Crystal & Case & Functional & Remark & Ta 4f core-level shift relative to the free TaF5 molecule (solid BE from EF, molecular BE from E_vac) [eV] & EB(Ta 4f) − mean EB(Ta 4f, electrode interior) [eV] \\
\hline
amorphous HfO2 between TaN(001) electrodes & Ta atom (bonded to 6 N at 2.21 to 2.29 Å and 1 Ta at 2.75 Å; 2.2 Å into the electrode from the electrode's outer plane) in a stack & LAK ΔSCF on r2SCAN geometries & atoms' shifts narrowly missed their lab check; one small model of the interface & -12.09 & -0.43 \\